First-principles data

When a Pb-for-Tl substitution (Pb_{Tl}) in trigonal F6TcTl2 (P-3m1, trigonal) (substitution level 1/6) is calculated with PBEsol (remark: doubtful: the average over energy may be far from the value at the Fermi level itself, and can even change the other way), the electronic density of states near the Fermi level (within about 0.4 eV) is 0.919 states/eV per atom.

When trigonal AuCu2Sn3 (P-3m1, trigonal) is calculated with HSE12, the electronic density of states near the Fermi level (within about 0.4 eV) is 0.252 states/eV per atom.

When In3Ga2Te3Se2 (I4/mmm) is calculated with HSE06, the computed band-gap energy is 0.00 eV.

When the tetragonal CoHfSi(1 0 0) surface (I4/mmm, tetragonal) (3.7 Å thick film) is calculated with HSE06, the computed band-gap energy is 0.00 eV.

When the tetragonal AgBa4Ca(1 1 0) surface (P4/mmm, tetragonal) (11.6 Å thick film) is calculated with PET-OMAD-S (machine-learned potential), the surface energy σ is 0.28 J/m².

When cubic BiIn2SbZr12 (Fm-3, cubic) is calculated with PET-OMAD-S (machine-learned potential), the V/N is 21.7 Å^3/atom.

We ran HSE06 on CuAgB2C8N8 (F-43m) (remark: doubtful: the cell and its end members may not have kept one structure) and found that its ΔH_mix relative to CuBC4N4 (P-43m) and AgBC4N4 (P-43m) is 19.93 meV per atom.

When the monoclinic Na2O3Ti(0 0 1) surface (C2/c, monoclinic) (10.0 Å thick film) is calculated with SevenNet-0+D3(BJ) (machine-learned potential), the surface energy σ is 1.18 J/m².

When trigonal CaNi3Sr (P3m1, trigonal) is calculated with PBEsol (remark: without LO-TO splitting), the highest phonon wavenumber at q = 0 (without LO–TO splitting) is 284 cm⁻¹.

We ran HSE06 on the (100) surface of La3CoBi (I4/mcm) (7.4 Å film) and found that its computed band-gap energy is 0.00 eV.

When the (11-20) surface of BaCuZn2 (R-3m) (8.5 Å film) is calculated with r2SCAN+SOC, the electronic density of states near the Fermi level (within about 0.2 eV) is 0.646 states/eV per atom.

We ran r2SCAN on LaPdSi (P213) and found that its electronic density of states near the Fermi level (within about 0.4 eV) is 0.507 states/eV per atom.

When an Ag-for-Cd substitution (Ag_{Cd}) in monoclinic CdCu2GeS3Se (Cm, monoclinic) (substitution level 1/4) is calculated with r2SCAN, the ΔE_sub is 1.19 eV.

When rhombohedral Br6PtRa (R-3m, rhombohedral) is calculated with mBEEF, the directional harmonic mean hole mass ⟨1/m_h*⟩⁻¹ is 1.761 m0.

When a Te-for-P substitution (Te_{P}) in orthorhombic IrPZr (Pnma, orthorhombic) (substitution level 1/8) is calculated with PBEsol, the electronic density of states near the Fermi level (within about 0.4 eV) is 0.336 states/eV per atom.

We ran HISS+SOC on the tetragonal Co2Ge2Zr(1 0 0) surface (I4/mmm, tetragonal) (3.8 Å thick film) and found that its electron work function is 4.19 eV.